DFT results

transition-state theory on optB88-vdW//r²SCAN+rVV10 predicts that HfCl4 adsorbed on a full inhibitor layer of butanethiol (bound by BuSH → C4H9S* + ½ H2; 5.6 per nm²), less one molecule per cell, on clean (100)-oriented TiN surface (1.78 nm² of surface per supercell) (remark: not checked against measurements; the reference layer relaxed to a lower form; with estimated vibrations) has a 150 °C rate constant for desorption as the intact molecule, as log10(k/s⁻¹) of 12.5.

RPBE on r²SCAN geometries predicts that amorphous W2C with one W atom replaced by Cu (mean of the per-site values) (remark: not checked against measurements; a learned potential made the glass; only 2 sites gave a value; sites were chosen for an easy hop of the host's atom) has an E_bind to an adjacent W vacancy (> 0 for attraction) of -0.36 eV and a vacancy-mechanism activation energy referenced to W self-diffusion, ΔEm − Eb with Eb positive for attraction of 0.01 eV.